A15 V<sub>3</sub>Au was studied in r2SCAN, where its ε′(633 nm) equals 0.06 and its imaginary part of the dielectric function at 633 nm equals 32. Within r2SCAN+rVV10, β-PdBi<sub>2</sub> is found to have an ε′(633 nm) of -5.2 and an imaginary part of the dielectric function at 633 nm of 27. orthorhombic CuAg<sub>8</sub> (Immm) was studied in r2SCAN, where its ε′(633 nm) equals -16 and its imaginary part of the dielectric function at 633 nm equals 1.5. monoclinic Y<sub>4</sub>NSe<sub>2</sub>S (P2/m) was studied in r2SCAN, where its ε′(633 nm) equals -2.4 and its imaginary part of the dielectric function at 633 nm equals 7.7. Within r2SCAN, tetragonal HfNb<sub>4</sub>Mn<sub>5</sub> (P4/mmm) is found to have an ε′(633 nm) of 18 and an imaginary part of the dielectric function at 633 nm of 43. orthorhombic Rh<sub>6</sub>AuIn<sub>5</sub> (Cmmm) was studied in r2SCAN, where its ε′(633 nm) equals -0.75 and its imaginary part of the dielectric function at 633 nm equals 21. Within r2SCAN, monoclinic TaNb<sub>5</sub>Ru<sub>4</sub> (C2/m) is found to have an ε′(633 nm) of 5.6 and an imaginary part of the dielectric function at 633 nm of 40. tetragonal NbV<sub>4</sub>Fe<sub>5</sub> (P4/mmm) was studied in r2SCAN, where its ε′(633 nm) equals 0.82 and its imaginary part of the dielectric function at 633 nm equals 18. Within r2SCAN, fluorite-type terbium dihydride is found to have an ε′(633 nm) of 3.4 and an imaginary part of the dielectric function at 633 nm of 0.40. Within r2SCAN, hexagonal ScTiSnC (P6<sub>3</sub>mc) is found to have an ε′(633 nm) of 1.5 and an imaginary part of the dielectric function at 633 nm of 22. tetragonal Sc<sub>6</sub>InAl (P4/mmm) was studied in r2SCAN, where its ε′(633 nm) equals -7.3 and its imaginary part of the dielectric function at 633 nm equals 16. Within r2SCAN, monoclinic Ni<sub>2</sub>PdTe<sub>2</sub> (C2/c) is found to have an ε′(633 nm) of -6.4 and an imaginary part of the dielectric function at 633 nm of 15. Sr2Mg5Zn4 (C2/m) was studied in r2SCAN, where its ε′(633 nm) equals -14 and its imaginary part of the dielectric function at 633 nm equals 15. Within r2SCAN, rhombohedral Y<sub>4</sub>Pt<sub>2</sub>Zn (R-3m) is found to have an ε′(633 nm) of -5.7 and an imaginary part of the dielectric function at 633 nm of 9.2. Within r2SCAN, orthorhombic Dy<sub>3</sub>Ag<sub>4</sub>Sn<sub>4</sub> (Immm) is found to have an ε′(633 nm) of 7.0 and an imaginary part of the dielectric function at 633 nm of 19. Within r2SCAN, rhombohedral Y<sub>2</sub>Ni<sub>2</sub>Zn<sub>15</sub> (R-3m) is found to have an ε′(633 nm) of -7.4 and an imaginary part of the dielectric function at 633 nm of 19.